Q: What does r2SCAN meta-GGA give for FrAlO2 (Fd-3m, no. 227) (remark: without LO-TO splitting)?
A: The highest phonon wavenumber at q = 0 (without LO–TO splitting) is 868 cm^-1.

Q: What does r2SCAN meta-GGA give for Ti2Ge5C7 (R3m, no. 160) (+1.2% (0001) biaxial strain) (remark: without LO-TO splitting)?
A: The highest phonon wavenumber at q = 0 (without LO–TO splitting) is 769 cm^-1.